First-principles data

According to r2SCAN, Ta2Ir2SnSi (space group Pm) has a ⟨q$_{Bader}$⟩(Ta) of 1.57 e, a ⟨q$_{Bader}$⟩(Ir) of -1.90 e, a ⟨q$_{Bader}$⟩(Sn) of 0.35 e and a ⟨q$_{Bader}$⟩(Si) of 0.31 e.
At the r2SCAN level, SnGaPt$_2$ (space group No. 187) shows a density of states at the Fermi level of 0.33 per eV per atom.